## Ge_Ta substitutional defect in amorphous TaN, averaged over sites
DFT (r2SCAN) results
remark: not checked against measurements; a learned potential made the glass; the glass settled further at some sites
formation energy of the substitutional atom, bulk Ge and Ta references: 2.93 eV

## clean Ge0.875Sn0.125(001)-2×1, strained to the lattice of Ge (−1.9%), reaction SiH2Cl2(g) → SiHCl2* + H* (dissociative adsorption) at the two atoms of one dimer (bare Ge and bare Ge), 2.56 nm² cell
RPBE//r²SCAN+rVV10 results
remark: r2SCAN+rVV10 missed its lab check on barriers; one random arrangement of the alloy
energy barrier measured from the adsorbed state: 0.52 eV
ETS relative to separated reactants: 0.77 eV
ΔE‡_rev: 1.55 eV
overall kinetic barrier (largest cumulative energy climb between any state and a later one): 0.77 eV

## gas-phase dissociation Mg(EtCp)2⁺ → Mg(EtCp)⁺ + EtCp
ωB97M-V//ωB97X-D3(BJ) results
remark: not checked against measurements
dissociation energy (T = 0 K): 2.23 eV

## amorphous In-Ga-Zn oxide (In:Ga:Zn = 1:3:2), O atom (bonded to 1 In, 2 Ga and 1 Zn; to 1 In, 1 Ga and 2 Zn without the defect; 3.84 Å from the defect) at interstitial H (charge -1; as H on metal; nearest metals Ga at 1.6 Å, Ga at 2.4 Å, Zn at 2.4 Å, Ga at 2.8 Å and Zn at 2.9 Å)
DFT (r2SCAN) results
remark: not checked against measurements; a learned potential made the glass; usually not the lowest form at this charge; includes a lasting rearrangement of the glass; without the cell's charged background, about 0.2 eV higher per unit of positive charge; with the core hole its sign may differ
O 1s binding energy shift in the initial-state approximation, relative to the O mean in the pristine film: -0.15 eV
initial-state O 1s core-level binding energy shift relative to the same atom in the defect-free structure: 0.03 eV

## gaseous niobium pentachloride (NbCl5), Nb atom (bonded to 5 Cl), gas phase, single molecule
r²SCAN ΔSCF on r²SCAN+rVV10 geometries results
remark: its lab check passed, but lacked some of these elements; its calibration, in a metal, may not carry over; less sure for a transition metal in a compound
EB(Nb 3d5/2) (E_vac = 0, calibrated to one experimental line): 214.71 eV

## Σ9(111)/(1̄1̄5)[11̄0] asymmetric tilt grain boundary of fcc silver
DFT (r2SCAN) results
remark: not checked against measurements; may depend on the cell's size
ideal work of separation referenced to relaxed pristine surfaces: 1.60 J/m2

## amorphous SiO2 with 4.1 Si-CH3 per nm², C atom (in a molecule with no bond to the surface; bonded to 2 H, O and C; one of 4 alike) of intact adsorbed Si(OEt)4, coverage 0.69 per nm²
PBEsol ΔSCF on r²SCAN+rVV10 geometries results
remark: not checked against measurements; one small patch, and a learned potential made the glass
core-level C 1s binding-energy shift (relative to C bonded to 2 H, O and C in gaseous Si(OEt)4): -1.08 eV

## amorphous In-Ga-O with In:Ga = 1:5, Ga atom (bonded to 4 O at 1.82 to 1.88 Å) (the highest in coupling of 3 such), pristine, quenched model 1
DFT (r2SCAN) results
remark: such values missed their lab check; a learned potential made the glass
gallium-71 quadrupolar coupling C_Q: -9.1 MHz
ηQ: 0.68

## Si0.5Ge0.5(100), with OH on each dimer's Si and H on its Ge, on alternate sides of the row, butanethiol adsorbed, surface cell area 1.22 nm²
transition-state theory on optB88-vdW//r²SCAN+rVV10 results
remark: not checked against measurements; one random arrangement of the alloy
Ea(molecular desorption, 250 °C) in the Arrhenius rate law: 0.66 eV
150 °C rate constant for desorption as the intact molecule, as log10(k/s⁻¹): 9.4
250 °C rate constant for desorption as the intact molecule, as log10(k/s⁻¹): 10.9
350 °C rate constant for desorption as the intact molecule, as log10(k/s⁻¹): 11.9
450 °C rate constant for desorption as the intact molecule, as log10(k/s⁻¹): 12.6

## amorphous form of InGaZnO₄, Ga atom (neighbours O at 1.86, 1.89, 1.89, 1.98 and 2.18 Å; nearest metal Zn at 2.91 Å; 4.01 Å from the defect) at interstitial H (charge 0; as H on metal; nearest metals Zn at 1.7 Å, Ga at 2.4 Å, In at 2.7 Å, Zn at 2.8 Å and Ga at 2.9 Å)
DFT (r2SCAN) results
remark: a learned potential made the glass; the structure isn't a minimum in HSE06; this method's Ga and In couplings were 30 to 70% too small in two measured radicals; the isotropic part lacks core polarization; this form is never the stable one in HSE06
⁶⁹Ga Fermi-contact hyperfine constant: -27.9 MHz
⁶⁹Ga principal HFCC (smallest in magnitude): -25.1 MHz
principal value of A(⁶⁹Ga) with the second-largest magnitude: -29.1 MHz
principal value of A(⁶⁹Ga) with the largest magnitude: -29.6 MHz

## chlorine at the Σ7 (321)[1̄11] symmetric tilt grain boundary in body-centered cubic molybdenum, area per solute atom of 0.93 nm²
DFT (PBEsol) results
remark: the same calculation in r2SCAN missed its lab check
solute segregation energy to the lowest-energy site from a substitutional site in bulk Mo (negative if bound): -1.96 eV

## amorphous HfO₂ surface with an OH density of 6.7 nm⁻², HfI4 adsorbed on a full inhibitor layer of trimethoxy(propyl)silane (bound by Si(nPr)(OMe)3 + H* → SiC5H13O2* + CH4O; 2.5 per nm²), less one molecule per cell,, surface cell area 1.19 nm²
transition-state theory on r²SCAN+rVV10 results
remark: not checked against measurements; one patch of a glass that a learned potential made; with estimated vibrations
Ea(molecular desorption, 250 °C) in the Arrhenius rate law: 1.39 eV
log10 of the desorption prefactor of the molecularly adsorbed species in s⁻¹ at 250 °C: 18.9
150 °C rate constant for desorption as the intact molecule, as log10(k/s⁻¹): 2.3
250 °C rate constant for desorption as the intact molecule, as log10(k/s⁻¹): 5.5
350 °C rate constant for desorption as the intact molecule, as log10(k/s⁻¹): 7.7